compound; space group; method; density of states within about 0.2 eV of the Fermi level [states/eV per atom]; shear modulus (Hill average) [GPa]; Young's modulus (Hill average) [GPa]; elastic constant C11 [GPa]; elastic constant C12 [GPa]; elastic constant C13 [GPa]
Ag₈Ge; I4/mmm; PBEsol; 0.246; 29.92; 82.59; 164.5; 74.87; 104.1